DFT results

formula; symmetry; method; remark; mixing energy relative to La2Ti2O7 and La2Hf2O7 in the Fd-3m structure [meV atom⁻¹]
La2HfTiO7; Imma; HSEsol; doubtful: it includes the strain energy of another functional's geometry; 2.773
La4Hf3TiO14; R-3m; PW91; -; 2.363